Within r2SCAN+rVV10, Rb$_{3}$BrCl$_{2}$ in Immm, no. 71 is found to have a calculated band gap of 5.13 eV.
VTe3 in Cmcm was studied in HSE06, where its calculated band gap equals 0.00 eV.